| formula | space group | functional | result |
|---|---|---|---|
| C6H5O2N | P-1 | r2SCAN+rVV10 | mean Bader charge (C) 0.46 e; mean Bader charge (H) 0.21 e; mean Bader charge (O) -1.24 e; mean Bader charge (N) -1.34 e |
| LiRhPtGa | F-43m | r2SCAN | mean Bader charge (Li) 0.84 e; mean Bader charge (Rh) -0.51 e; mean Bader charge (Pt) -1.04 e; mean Bader charge (Ga) 0.70 e |